First-principles data

reaction C2* → 2 C* on Si-terminated C54-TiSi2(111) by harmonic transition-state theory on RPBE//rev-vdW-DF2 => log10 of the rate constant of the forward reaction in s⁻¹ at 200 °C 1.8, log10 of the rate constant of the forward reaction in s⁻¹ at 300 °C 3.7, log10 of the rate constant of the forward reaction in s⁻¹ at 400 °C 5.1
Al(CH3CH(CH2)CH3)2(Me-amd)* → Al(CH3CH(CH2)CH3)2* + Me-amd* on the Al/Rh-terminated RhAl(110) surface, Me-amd: N,N'-dimethylacetamidinate by r2SCAN+rVV10//rev-vdW-DF2 (remark: the same calculation in rev-vdW-DF2 missed its lab check) => transition-state energy relative to the adsorbed reactant 0.21 eV, transition-state energy relative to the gas-phase reactant -2.14 eV
alpha-Al2O3 (R-3c), F on O's site, charge +1, no free-carrier scattering, 1e20 defects/cm³, averaged over directions by HSE06 (partly with r2SCAN force constants) + T-matrix and Boltzmann transport (remark: the same calculation in r2SCAN missed its lab check on dopants that give free carriers; the defect's scattering is probably a little low) => phonon thermal conductivity k_ph at 300 K for a Casimir length of 20 nm 12.0 W/mK, phonon thermal conductivity k_ph at 300 K for a Casimir length of 100 nm 20.0 W/mK, phonon thermal conductivity k_ph at 300 K for a Casimir length of 1000 nm 29.6 W/mK
carbon (No. 227), Al_C center, charge +1, spin 1, about C3v symmetry, nucleus: Al with 4 C at 1.76 to 1.81 Å, part of the defect, 1.81 Å from the atom with the most spin by DFT-HSE06 (remark: probably depends on the cell's size; the isotropic part lacks core polarization) => a_iso(²⁷Al) -43.1 MHz, axial part b of the aluminum-27 hyperfine interaction (A∥ = A_iso + 2b) -11.7 MHz
bare Ag(111) substrate, ordered monolayer of the thiol C6H5F9S (R-SH → RS* + ½ H2, R = 1H,1H,2H,2H-perfluorohexyl), Γ = 2.78 molecules nm⁻², 1/cell by BEEF-vdW on rev-vdW-DF2 geometries (remark: not checked against measurements; without the metal adatoms that real thiolates bind) => average reaction energy per adsorbate (uncoated surface and gas as reference, negative = favourable) -0.84 eV
gaseous Ru(EtCp)(dmpd), dmpd: 2,4-dimethylpentadienyl by PBE0-D3(BJ) => molecular dipole moment 0.98 D, energy of the highest occupied molecular orbital -5.67 eV, computed E_gap (HOMO-LUMO) 5.46 eV, ZPE 794.5 kJ mol⁻¹, standard molar entropy at 298 K 512 J/(mol K), strongest IR band position (harmonic) 3039 cm-1
amorphous Si3N4 with 4.3 F and 4.3 NH per nm², etch step (*N)3SiF + CHF3(g) → (*N)2SiF2 + *N(CHF2) (CHF3 breaking the Si-N back bond), at the Si that starts bonded to F at 1.58, N at 1.73, N at 1.77 and N at 1.80 Å, whose 1.73 Å bond breaks, 1.16 nm² cell by r2SCAN+rVV10 (remark: one patch of a glass that a learned potential made; one site of one small amorphous model; the surface is metastable, as it has a lower form) => position of the slab's highest filled level prior to reaction, with the vacuum level set to zero -6.24 eV, slab LUMO energy vs. vacuum before the reaction step -2.20 eV, Δμ_⊥ per cell (initial surface → TS, outward positive) 0.39 e Å, partial atomic charge (Hirshfeld) of the reacting N in the transition structure -0.34 e
Fe–Ta pair (neutral atoms, isolated), CM-frame energies, classical scattering off the repulsive wall of the lowest electronic state found by scalar-relativistic r2SCAN (remark: not checked against measurements) => momentum-transfer cross section at 100 eV 3.78 Å², momentum-transfer cross section at 300 eV 2.55 Å², momentum-transfer cross section at 1000 eV 1.52 Å², momentum-transfer cross section at 3000 eV 0.845 Å²